## bare Ir(111), surface Ir atom (bonded to 9 Ir, and to Al of the adsorbate; level with the adsorbate-free surface's top heavy atom) beside intact adsorbed AlEt3, coverage 0.98 per nm²
PBEsol ΔSCF on r2SCAN+rVV10 geometries results
remark: its lab check passed, but had no case like this; partly dissociated, with a bond stretched by over 18%
iridium 4f7/2 electron binding energy below the Fermi level after calibration against a single experimental peak: 60.29 eV
Ir 4f7/2 chemical shift referenced to the substrate's own Ir 4f7/2 line: -0.51 eV